First-principles data

* single Ru atom adsorbed on Mg(0001): r2SCAN+rVV10 (remark: the adatom is metastable, as it's lower once it enters or rearranges the surface; functionals disagree on its spin) nearest-neighbor Mg distance at the lowest-energy site 2.53 Å, vertical adatom height in the most favourable adsorption site, referenced to the clean surface's outermost atom 1.53 Å, absolute Hirshfeld spin moment of the adatom at its most stable site 1.82 μB